compound, symmetry, system, theory, remark, result
monoclinic dicalcium uranate (Ca2UO5), "C2/c, No. 15", -, DD-RSH-CAM with spin-orbit coupling, -, theoretical difference between the lowest direct and fundamental band gaps (E_dir − Eg) in DD-RSH-CAM 0.03 eV
tetragonal ReAlGe, "P4/nmm, No. 129", -, r²SCAN, -, bulk modulus B0 206 GPa
monoclinic ScHf2N3, "C2/m, No. 12", -, r²SCAN+rVV10, -, total magnetic moment per atom 0.00 Bohr magnetons per atom
Y2ZrO5, C2/m, -, r²SCAN, -, formation energy per atom -3.78 eV/atom
cubic Ba4SrBi3O12, "Im-3m, No. 229", -, r²SCAN, -, root-mean-square Fermi speed ⟨v_F²⟩^(1/2) 3.95 10⁵ m/s; unscreened plasma frequency along a 1.83 eV; plasma frequency ωp along b 1.83 eV; unscreened plasma frequency along c 1.83 eV
tetragonal Cu2SeCl, "I-42d, No. 122", -, HSE, -, theoretical band gap Eg 0.00 eV
LiLaCl4, I41/a, -, r²SCAN+rVV10, -, theoretical band gap Eg 4.63 eV
tetragonal HfWO4, "I41/amd, No. 141", "temperature: 300, grain: 20, mass of: Hf, mass: 91.2", "Boltzmann equation in r²SCAN+U, with Hf's mass set to 91.2", -, "mean relative phonon linewidth at 300 K (BTE, r2SCAN+U, one element's mass changed) 2.40 %; off-diagonal fraction of the phonon thermal conductivity at 300 K in an r2SCAN+U BTE calculation with the mass of one atomic species changed 7.26 %; relative contribution of four-phonon processes to the scattering of heat-carrying modes at 300 K, from the r²SCAN+U Boltzmann transport equation with the atomic mass of one element modified 3.6 %; phonon MFP at 50% κL accumulation at 300 K from the r2SCAN+U BTE with the atomic mass of one element modified 32.1 nm"
orthorhombic ZnSnN2, Pna21, -, the Wannier-Mott model (on r²SCAN's masses and permittivity), by the Wannier-Mott model, theoretical electron–hole binding energy counted in the optical gap E_opt 0.01 eV
tetragonal Mg3Hg2Se5, "I-4m2, No. 119", -, r²SCAN+rVV10, -, electron DOS mass 0.15 mₑ; density of states effective mass of holes mdh 2.67 mₑ; closest approach in energy of the next band to the lowest conduction band in the vicinity of the CBM 1.97 eV; minimum directional electron effective mass 0.15 mₑ; largest principal value of the conduction-band effective mass tensor 0.20 mₑ; absolute CBM offset between spin channels 0.00 eV
orthorhombic V2B3, "Cmcm, No. 63", -, r²SCAN, -, D_calc 5.42 g/cc; E_hull (compound itself excluded from the hull) 2 meV per atom; cohesion energy 6.43 eV/atom; electronic DOS g(EF) 0.39 per eV per atom
Nb3GaN, Cmcm, (131) surface, r²SCAN, -, E_surf 2.12 J/m²
tetragonal Sr2SbCl, "I41/amd, No. 141", -, a fit to the RPA's screening (on r²SCAN's bands), -, screening wave vector 1.13 Å⁻¹
orthorhombic CaCdSe2, "Pmn21, No. 31", (010) slab, r²SCAN+rVV10, -, ionization potential (IP) 6.57 eV
tetragonal AgZn2AlS4, "I-4, No. 82", -, r²SCAN, -, bulk modulus B0 76 GPa
LaSF, P4/nmm, -, r²SCAN+rVV10, -, shear modulus 49 GPa; modulus of elasticity 127 GPa
Ti2ON, P4/mmm, -, "r²SCAN+DMFT at 600 K with no U on the anions, paramagnetic, from the conductivity under 0.5 eV", -, DMFT plasma frequency from the optical conductivity below 0.5 eV 7.18 eV
orthorhombic GeMoO4, "Cmmm, No. 65", -, HSE, -, theoretical band gap Eg 1.44 eV
C15b YMgNi4, -, -, r²SCAN, -, formation energy per atom -0.34 eV/atom
monoclinic ferric metaphosphate (FeP3O9), "Cc, No. 9", -, r²SCAN+U, -, formation energy per atom -2.30 eV/atom
beta-molybdenum digermanide, -, -, r²SCAN, -, formation energy per atom -0.10 eV/atom
tetragonal Zn2GeS4, "I-4, No. 82", temperature: 300, "Boltzmann equation in PET-MAD, on a structure that the potential relaxed and DFT didn't", -, "ratio of coherences' conductivity κC to total lattice thermal conductivity at 300 K (Boltzmann equation, machine-learned force field) 0.73 %; MLIP-BTE ratio of four-phonon to total scattering for heat-conducting modes at T = 300 K 6.8 %; Λ50 at 300 K (phonon BTE, MLIP) 135.4 nm; lattice thermal conductivity κa at 300 K (Boltzmann transport, ML potential) 10.82 W/m·K; phononic thermal conductivity κph parallel to the crystallographic b axis at 300 K from the BTE with a machine learning potential (MLP) 10.82 W/m·K; lattice thermal conductivity along the c axis at 300 K (BTE, MLIP) 10.54 W/m·K"
triclinic MnSb4O12, "P1, No. 1", -, Boltzmann equation in the hybrid HSE06, -, "coherence fraction κC/κL at 300 K (HSE06, BTE) 1.51 %; mean relative phonon linewidth at 300 K (BTE, HSE06) 1.18 %"
orthorhombic RbLuCdTe3, "Cmcm, No. 63", -, r²SCAN+rVV10, -, atomic volume 34.3 Å³ per atom